First-principles data

Crystal	Space group	System	observed	Theory	Computed band gap E_g [eV]
MgIn2GeN4	No. 121	-	-	DFT-r2SCAN	1.24
Cd3Zn3S4Se2	P3m1	-	-	DFT-PBEsol	1.11
Al3P2As	P3m1	-	-	rMGGAC	2.07
PbAs2Te4	R-3m	on the lattice of GeAs2Te4	-	HSEsol	0.49
Ti3Si	No. 139	-	-	DFT-r2SCAN	0.00
Ag4CuIn	No. 156	-	-	HSEsol	0.00
CaNiAgSi2	No. 119	with the lattice vectors of CaNiCuSi2	-	MS2	0.00
SnSe2	No. 115	-	SnSe2 (phase not stated): band gap 1.0 eV (single crystal, indirect)	HSEsol	1.03
LuScIn4S8	No. 12	-3% biaxial strain in (010), no Poisson relaxation	-	DFT-HSE06	0.00
AuScS2	No. 166	-	-	DD-r2SCANH	2.23
GaAl2P2As	No. 156	at 1.5 gigapascals	-	WC	1.25
ordered Mg0.75Zn0.25O	No. 187	uniaxial [11-20] strain of +3%, laterally clamped	-	r2SCANh	3.73